PW91 run on ordered Cd0.6Zn0.4O in R-3m, +2% strain along [0001], no Poisson relaxation (remark: doubtful) finished: DOS near E_F (about ±0.2 eV) = 0.024 states/eV per atom